Simulation summary

Formula; Space group; Case; observed; Method; Remark; Result
Y2TaNbO8; C2; -; -; PBE; -; "aggregate compressional wave velocity VP 5.952 km/s; S-wave velocity of the polycrystalline material 3.148 km/s; Debye characteristic temperature from elastic data 450.8 K"
SeSnTe; -; substitutional As on the Se site in a sheet, As doping level: 25%; -; PBE; -; density of states within about 0.4 eV of the Fermi energy 0.427 states/eV per atom
quaternary Heusler AlCoFeV; #216; (110) face, 8.0 Å thick film; -; AM05; -; calculated band gap 0.00 eV
Co₂NiSi₆ (cobalt nickel silicide); #139; (100) face, 7.6 Å thick film; -; PBEsol; -; work function 5.10 eV
CSi₃; #156; (112̄0) face, 6.8 Å thick film; -; PBE; -; calculated lowest direct band-gap energy E_dir 0.573 eV
C11b tungsten silicide; -; -; WSi2 (hexagonal, P6222): band gap 0.4 eV (film, thermal gap from intrinsic region above 800 K, metastable phase, sheet resistivity vs temperature); BLYP; -; calculated band gap 0.00 eV
InGaSe2; R3m; sheet, 2 layers; -; PBE+D3(BJ); doubtful; electron affinity 4.73 eV
AgScS₂ (silver scandium sulfide); #160; (112̄0) face, 7.5 Å thick film; -; HSE06; -; ionisation energy 6.42 eV
SnF₄ (tin tetrafluoride); #139; sheet, 2-layer stack; -; r²SCAN+D3(BJ); -; average nearest-neighbor distance 1.950 angstrom
Li3BN2; P42/mnm; Ge substituting for B, 1 in 4; -; vdW-DF; doubtful; "net spin magnetisation per cell 0.406 Bohr magnetons; largest local magnetic moment (spin contribution) 0.106 Bohr magnetons"
HfTaNbC₃ (hafnium tantalum niobium carbide); #156; -; -; PBEsol; -; "c33 551.0 GPa; c44 250.5 GPa"
ordered Mg₀.₅Zn₀.₅Te; #156; (112̄0) face, 13.4 Å thick film; -; PBEsol; -; electron affinity 3.72 eV
cinnabar-type mercuric selenide; -; (101̄0) face, 6.1 Å thick film; HgSe (F-43m): ionisation energy 5.8 eV (photoelectric threshold); PBEsol; -; ionisation energy 5.31 eV
BaAgAs (barium silver arsenide); #194; (112̄0) face, 6.8 Å thick film; -; LDA; -; work function 3.85 eV
S₂Se₃TeZn₆; #156; neutral missing Se atom (site 1 of 3), 36-atom simulation cell, with respect to the elemental phases; -; SevenNet-l3i5 (machine-learned potential); -; E_form 3.69 eV
AlAsGaInP₂; #8; -; -; PBE+D3(BJ); -; hole effective mass (harmonic mean over directions) 0.193 m0
AgNaSc₂Se₃Te; #47; -; -; PBEsol; -; formation energy from the elements -1.07 eV per atom
Cd₄Mg₂STe₅; #8; -; -; r2SCAN; -; "hole effective mass (harmonic mean over directions) 0.328 m0; enthalpy of mixing ΔH_mix from the Imm2 end members MgCd₂S₃ and MgCd₂Te₃ 7.109 meV/atom"
ordered Hf₀.₂₅Zr₀.₇₅; #194; -; -; WC; -; calculated band gap 0.00 eV
ordered GaP₀.₇₅As₀.₂₅; #115; neutral Ga-on-P antisite (site 2 of 2), 32-atom simulation cell, with respect to the elemental phases; -; PBE; doubtful; E_form 2.21 eV
ordered BiOCl₀.₇₅Br₀.₂₅; #38; -; -; PBE+D3(BJ); -; "calculated largest gap near EF 2.520 eV; calculated occupied-unoccupied gap 2.520 eV"
LiAgO (lithium silver oxide); #111; neutral missing O atom (next to 2 Ag and 2 Li), supercell size: 24 atoms; -; PBEsol; -; "calculated largest gap near EF 1.306 eV; calculated occupied-unoccupied gap 1.306 eV"
Fe₄Pt₄Ni₃Pd intermetallic; #1; -; -; EAM (force field); -; average volume per atom 12.4 Å³/atom
GeSiTi; #22; (110) face, 4.3 Å thick film; -; PET-OMat-S (machine-learned potential); -; E_surf 1.65 J m⁻²
Ge3Si3N8; R3; Al substituting for Ge, 1 in 6; -; LDA; -; "lattice constant a 9.354 angstrom; length of lattice vector c 5.734 angstrom; average bond length at the dopant site (4 nearest neighbors) 1.837 angstrom; lattice volume change on a per-atom basis 0.139 %"
AgCuS; Cmcm; (100) surface, 5.9 Å film; -; PBEsol; -; E_surf 0.39 J m⁻²
BiSb₃Te₆; -; neutral missing Te atom (site 5 of 6) in a sheet, supercell size: 20 atoms; -; LAK; doubtful; electron affinity 4.20 eV
Ga2Al2GeO8; C2/m; (001) surface, 22.9 Å film; -; r2SCAN; -; calculated lowest direct band-gap energy E_dir 2.200 eV
Cs₂AgBiBr₆ (CABB); #225; -; -; PBEsol; -; "average ε∞ 5.475; long-wavelength refractive index n∞ averaged over polarisation directions 2.340; birefringence Δn (ne − no) 0.000"
ordered Al₀.₃In₀.₅Ga₀.₂As; #6; -; -; PET-OMAD-S+D3(BJ) (machine-learned potential); -; bulk elastic modulus 64 GPa
Hf₂NbN₃ (hafnium niobium nitride); #71; -; -; revPBE; -; calculated band gap 0.00 eV
LiBeAs; P4/nmm; (001) surface, 6.1 Å film; -; PBEsol+D3(BJ); -; calculated lowest direct band-gap energy E_dir 1.403 eV